Computed values

According to DFT-PBEsol, Mo2S3Se [P3m1] (+3% biaxial strain in the (0001) plane, other dimensions held) (remark: doubtful: the gap is so narrow that the bands may be inverted) has a hole effective mass (harmonic mean over directions) of 0.683 m_0.
At the vdW-DF-C09 level, Mo2Se3Te [P3m1] (uniaxial [11-20] strain of +1%, laterally clamped) shows a hole effective mass (harmonic mean over directions) of 1.073 m_0.
At the DFT-r2SCAN level, Mg2C2O3Te3 [C2] (remark: doubtful) shows a hole effective mass (harmonic mean over directions) of 0.347 m_0.
At the DFT (LDA) level, La3AlO6 (lanthanum aluminum oxide) [R32] (remark: doubtful) shows a hole effective mass (harmonic mean over directions) of 2.454 m_0.
According to DFT-PBEsol, Mg3Cd3SeTe5 [P3m1] (biaxially strained by +2.4% in the (10-10) plane) has a hole effective mass (harmonic mean over directions) of 0.268 m_0, a ΔE vs. the undeformed cell of 6.397 meV/atom and an average in-plane normal stress (+ tensile, − compressive) of 1.359 GPa.
According to DFT-PBEsol, GeSi3O8 [P2/m] (+1% biaxial strain in the (001) plane) has a hole effective mass (harmonic mean over directions) of 1.242 m_0, a ΔE vs. the undeformed cell of 2.487 meV/atom and an average in-plane normal stress (+ tensile, − compressive) of 5.170 GPa.
At the GLLB-SC level, orthorhombic silicon(IV) selenide [Ibam] (biaxially strained by +3% in the (100) plane) shows a hole effective mass (harmonic mean over directions) of 1.374 m_0.
According to PBE+rVV10L, h-BN [P63/mmc] (-4.5% biaxial strain in the (0001) plane) (remark: doubtful) has a hole effective mass (harmonic mean over directions) of 0.866 m_0.
According to MS2, NaLaHfSnO6 [I-4] (+0.8% uniaxial deformation along [110]) (remark: doubtful) has a hole effective mass (harmonic mean over directions) of 1.835 m_0.
At the PBE+D3(BJ) level, HfTiBr5Cl3 [P1] (biaxially strained by -3% in the (001) plane) (remark: doubtful) shows a hole effective mass (harmonic mean over directions) of 1.338 m_0.
At the PBE+D3(BJ) level, Sb2SSeI2 [Pmn21] (biaxially strained by -1% in the (001) plane) shows a hole effective mass (harmonic mean over directions) of 1.016 m_0, a ΔE vs. the undeformed cell of 0.906 meV/atom and an average in-plane normal stress (+ tensile, − compressive) of -0.471 GPa.
At the DFT-PBEsol level, sapphire (aluminum(III) oxide) (biaxially strained by -2.4% in the (0001) plane) shows a hole effective mass (harmonic mean over directions) of 1.181 m_0.